[r2SCAN meta-GGA] orthorhombic CV₂(110) surface, t_film = 7.1 Å: surface energy σ = 3.3 J/m²
[DFT (PBEsol)] FeCoSi(101̄0) surface (P6̄2m), t_film = 5.1 Å: surface energy σ = 2.8 J/m²
[r2SCAN meta-GGA] InSiO₃(112̄0) surface (P3̄1m), t_film = 4.8 Å: surface energy σ = 0.9 J/m²
[revTPSS] LiSbO₃(112̄0) surface (R3̄c), t_film = 10.4 Å (remark: doubtful: it includes the strain energy of another functional's geometry): surface energy σ = 1.5 J/m²
[DFT (PBEsol)] La2Au2Ga (P4/mbm), (100) surface, 11.8 Å film: surface energy σ = 1.2 J/m²
[r2SCAN+SOC] Zr₂PtPdGa₂(112̄0) surface (P6̄m2), t_film = 11.2 Å (remark: doubtful: it includes the strain energy of another functional's geometry): surface energy σ = 1.9 J/m²
[HSE06 hybrid DFT] La₃IrPt₂(100) surface (C2/m), t_film = 6.9 Å (remark: doubtful: it includes the strain energy of another functional's geometry): surface energy σ = 1.0 J/m²
[DFT (PBEsol)] Ti₄FePd₃(110) surface (P4/mmm), t_film = 6.0 Å: surface energy σ = 2.1 J/m²
[DFT (PBEsol)] NiBi4 (P4/nbm), (101) surface, 9.0 Å film: surface energy σ = 0.4 J/m²
[r2SCAN meta-GGA] Fe3Pt2 (I4/mmm), (101) surface, 7.9 Å film: surface energy σ = 2.2 J/m²
[DFT (PBEsol)] LiCNS(010) surface (Pnma), t_film = 3.6 Å: surface energy σ = 0.1 J/m²
[r2SCAN+rVV10] YCo₂BGe(100) surface (I4mm), t_film = 5.6 Å: surface energy σ = 2.5 J/m²
[vdW-DF2] YZr3 (P63/mmc), (0001) surface, 7.8 Å film (remark: doubtful: it includes the strain energy of another functional's geometry): surface energy σ = 1.4 J/m²
[DFT-LDA] Sc₅ZrIn₄(110) surface (P4/mmm), t_film = 9.3 Å (remark: doubtful: it includes the strain energy of another functional's geometry): surface energy σ = 1.4 J/m²
[HSE06 hybrid DFT] TiTe(001) surface (Pnma), t_film = 10.0 Å (remark: doubtful: it includes the strain energy of another functional's geometry): surface energy σ = 0.8 J/m²
[r2SCAN meta-GGA] Sc₂Zn₂Sn(100) surface (P4/mbm), t_film = 6.8 Å: surface energy σ = 1.3 J/m²
[HSE06 hybrid DFT] Ti₄GaC₂As(112̄0) surface (P6̄m2), t_film = 6.2 Å (remark: doubtful: it includes the strain energy of another functional's geometry): surface energy σ = 2.3 J/m²
[DFT (PBEsol)] Cs₄IrO₄(010) surface (C2/m), t_film = 13.3 Å: surface energy σ = 0.4 J/m²
[DFT (PBEsol)] Mg2CdSe2Te (Cmc21), (100) surface, 13.0 Å film: surface energy σ = 0.4 J/m²
[WC] Sc₂NO(001) surface (C2/c), t_film = 11.1 Å (remark: doubtful: it includes the strain energy of another functional's geometry): surface energy σ = 1.5 J/m²
[PET-OMat-S (machine-learned potential)] SrMgPd₂Ga(100) surface (I4̄m2), t_film = 6.3 Å: surface energy σ = 0.8 J/m²
[PET-OMat-S (machine-learned potential)] double perovskite MgSm₂IrO₆(010) surface, t_film = 8.4 Å: surface energy σ = 1.5 J/m²
[vdW-DF3-opt2] RhSnTe (P21/c), (110) surface, 8.8 Å film (remark: doubtful: it includes the strain energy of another functional's geometry): surface energy σ = 1.2 J/m²
[PET-OMat-S (machine-learned potential)] Ga₂PSb(010) surface (C2/m), t_film = 7.3 Å (remark: doubtful): surface energy σ = 0.4 J/m²